Computed values

[DFT-r2SCAN] PrCsSiO4 (No. 11): mean electron mass = 0.63 m_e
[DFT-r2SCAN] Al3AgLa3 (No. 12): volume = 26.0 Å³/atom
[DFT-r2SCAN] Fe2Ca3N4 (No. 44): largest spin moment within a sphere = 1.78 μB, best other order less best altermagnet = -4.9 meV per magnetic atom
[r2SCAN+rVV10] In2BiTe3 (No. 71): states at the Fermi level per eV per atom of its element (Bi 6s) = 0.015, states at the Fermi level per eV per atom of its element (Bi 6p) = 0.44, states at the Fermi level per eV per atom of its element (In 5s) = 0.38, states at the Fermi level per eV per atom of its element (In 5p) = 0.15, states at the Fermi level per eV per atom of its element (Te 5s) = 0.031, states at the Fermi level per eV per atom of its element (Te 5p) = 0.37
[r2SCAN+U] VMg3O4 (No. 221): net moment = 0.00 μB/atom
[DFT-r2SCAN] Ta2FeB2 (Cmmm): field gradient Vzz (Ta) = -5.99 ×10²¹ V/m², field gradient's asymmetry (Ta) = 0.57, quadrupole coupling size (Ta) = 459 MHz, highest NQR line (Ta) = 94.9 MHz, field gradient Vzz (Fe) = -1.00 ×10²¹ V/m², field gradient's asymmetry (Fe) = 0.73
[DFT-r2SCAN] AuCu3Ti4 (No. 99): unscreened plasma energy of free electrons = 3.55 eV, least unscreened plasma energy over polarisations = 3.00 eV, lowest plasmon = 14.22 eV, sunlight absorbed by an opaque piece = 43 %, daylight through a 10 nm film = 16 %, width of hyperbolic range = 0.00 eV
[r2SCAN+U] RaMn(PO4)2 (C2/m): mean Bader charge (Ra) = 1.75 e, mean Bader charge (Mn) = 2.15 e, mean Bader charge (P) = 3.88 e, mean Bader charge (O) = -1.46 e
[r2SCAN+rVV10] La4PCl5 (No. 12): electrons per atom (filled shells, La 5d) = 1.9, band centre from the Fermi level (filled shells, La 5d) = -3.09 eV, electrons per atom (filled shells, La 4f) = 0.2, band centre from the Fermi level (filled shells, La 4f) = -2.96 eV, electrons per atom (filled shells, P 3p) = 3.4, band centre from the Fermi level (filled shells, P 3p) = -3.16 eV
[DFT-r2SCAN] Pd2Ni6LaCaB2 (No. 191): nearest neighbours (Ni–B) = 2.02 Å, nearest neighbours (Ni–Pd) = 2.63 Å, nearest neighbours (La–Ni) = 2.91 Å, nearest neighbours (Ca–Pd) = 2.96 Å
[DFT-r2SCAN] PtPdF6 (No. 14): electrons per atom (filled shells, Pd 4d) = 8.2, band centre from the valence band top (filled shells, Pd 4d) = -1.76 eV, electrons per atom (filled shells, Pt 5d) = 7.4, band centre from the valence band top (filled shells, Pt 5d) = -3.61 eV, electrons per atom (filled shells, F 2p) = 5.5, band centre from the valence band top (filled shells, F 2p) = -4.13 eV
[r2SCAN+rVV10] GdCBr (No. 12): nearest neighbours (C–C) = 1.33 Å, nearest neighbours (Gd–C) = 2.35 Å, nearest neighbours (Gd–Br) = 2.90 Å
[r2SCAN shifted to the HSE06 gap] SnAgYS3 (No. 12): refractive index at long wavelengths = 3.00, electronic permittivity = 9.02, refractive index at 589 nm = 3.48, birefringence at long wavelengths = 0.302, birefringence at 589 nm = 0.687, onset of direct absorption at 1 per μm = 1.95 eV
[DFT-r2SCAN] CuNi3La2Sb4 (No. 115): states at the Fermi level per eV per atom of its element (La 5d) = 0.28, states at the Fermi level per eV per atom of its element (La 4f) = 0.082, states at the Fermi level per eV per atom of its element (Ni 3d) = 0.39, states at the Fermi level per eV per atom of its element (Cu 3d) = 0.077, states at the Fermi level per eV per atom of its element (Sb 5s) = 0.021, states at the Fermi level per eV per atom of its element (Sb 5p) = 0.22
[r2SCAN shifted to the HSE06 gap + spin-orbit coupling] BePbSiO4 (No. 8): onset of direct absorption at 1 per μm = 4.95 eV, calculated onset above band gap = 0.07 eV, onset of direct absorption at 10 per μm = 5.06 eV, direct absorption at 589 nm = 0.00 per μm, efficiency of an ideal solar cell 0.5 μm thick by direct absorption = 0.0 %
[DFT-r2SCAN] Sn4AuIr2 (No. 166): energy of formation = -0.25 eV/atom
[DFT-r2SCAN] Na2SrC2O6 (No. 148): nearest neighbours (C–O) = 1.29 Å, nearest neighbours (Na–O) = 2.34 Å, nearest neighbours (Sr–O) = 2.50 Å
[r2SCAN+U] NpTlNaCl6 (No. 163): mean Bader charge (Na) = 0.89 e, mean Bader charge (Tl) = 0.81 e, mean Bader charge (Np) = 2.37 e, mean Bader charge (Cl) = -0.68 e
[DFT-r2SCAN] Y8GeSe3S3 (No. 166) (remark: metallic, and in good metals electrons carry most of the heat): bulk over shear modulus = 1.64, longitudinal sound speed = 5.25 km/s, transverse sound speed = 3.05 km/s, mean sound speed = 3.38 km/s, Debye temperature = 348 K, minimum lattice thermal conductivity = 0.76 W/(m K)
[DFT-HSE06] TlV2(P2O7)2 (P-1): calculated least direct gap = 1.61 eV, calculated band gap with spin-orbit coupling = 1.60 eV
[DFT-r2SCAN] Pt9Ti2Hf (No. 123): nearest neighbours (Pt–Pt) = 2.77 Å, nearest neighbours (Ti–Pt) = 2.77 Å, nearest neighbours (Hf–Pt) = 2.79 Å
[DFT-r2SCAN] La6Sb4O12Se3 (No. 227): volume = 18.6 Å³/atom
[DFT-r2SCAN] Zn9ZrMg2 (No. 166): electrons per atom (filled shells, Zr 4d) = 3.8, band centre from the Fermi level (filled shells, Zr 4d) = -1.92 eV, electrons per atom (filled shells, Zn 3d) = 10, band centre from the Fermi level (filled shells, Zn 3d) = -7.98 eV
[DFT-r2SCAN] RhV3Ta2 (No. 194): interband ε2 (3 eV) = 17, interband ε2 (5 eV) = 15